| crystal | space group | case | theory | Voronoi spin population of the atom [electrons] |
|---|---|---|---|---|
| diamond cubic Si | Fd-3m | Al on Si's site next to interstitial Fe, charge +1, spin 2, about Cs symmetry, nucleus: Si with 4 Si at 2.36 to 2.41 Å and 1 Fe at 2.73 Å, 2.73 Å from the atom with the most spin | DD-PBE0 on HSE06 geometries | 0.038 |